Calculated properties

Calculations on K3Er2YSe6 [C2/m] with r2SCAN+rVV10 (remark: 4f levels left out) yield a calculated energy gap of 2.28 eV.